First-principles data

At the r²SCAN+rVV10 level, zinc blende GaN with Sr on 8.33% of the cation sites and Si on 8.33% of the cation sites (stress-free, one quasi-random Ga40Sr4Si4N48 cell) shows an effective CN of N of 3.6 and a mean bond length around N of 1.929 angstrom. At the CCSD(T)//ωB97X-D3(BJ) level, the gas-phase ion-pair formation e⁻ + InMe(NEt2) → InMe⁻ + NEt2⁺ (rearranged) + e⁻ (remark: not checked against measurements) shows a thermochemical threshold E$_{th}$(0 K) of 6.06 eV.